Computed values

Q: What does r2SCAN meta-GGA give for Pu2Au2In in P4/mbm (remark: not the ground state)?
A: The energy of formation is -0.7 eV/atom.

Q: What does DFT (PBEsol) give for U3Ru2NiAl3 in P-62m?
A: The energy of formation is -0.3 eV/atom.

Q: What does DFT (PBEsol) give for Ca2ScAsO6 in Fm-3m?
A: The energy of formation is -2.7 eV/atom.

Task: estimate the PET-OMat-S (machine-learned potential) result for MnFe2Pt2Co in P4/mmm.
Answer: energy of formation -0.2 eV/atom

Q: What does MS-B86bl give for BaNbP2O8 in P-3m1 (remark: doubtful: it includes the strain energy of another functional's geometry)?
A: The energy of formation is -2.5 eV/atom.

Q: What does PET-OMat-S (machine-learned potential) give for Ca2Pd2Sn3Pb in Cm?
A: The energy of formation is -0.6 eV/atom.

Q: What does MACE-MPA-0 (machine-learned potential) give for SrGaTaS5 in C2/c?
A: The energy of formation is -1.1 eV/atom.

Q: What does MACE-MPA-0 (machine-learned potential) give for Ti2SiCrC4 in P3m1?
A: The energy of formation is 0.0 eV/atom.

Task: estimate the r2SCAN meta-GGA result for Mo2Sn2C in P63/mmc.
Answer: energy of formation 0.1 eV/atom

Q: What does PET-OMat-S (machine-learned potential) give for InAl5P3Sb3 in P3m1?
A: The energy of formation is -0.3 eV/atom.

Task: estimate the WC result for TaAg2Al2Ge in I4/mmm (remark: doubtful: it includes the strain energy of another functional's geometry).
Answer: energy of formation 0.0 eV/atom

Task: estimate the DFT-LDA result for Zr5C4 in R-3m (remark: doubtful: it includes the strain energy of another functional's geometry).
Answer: energy of formation -0.9 eV/atom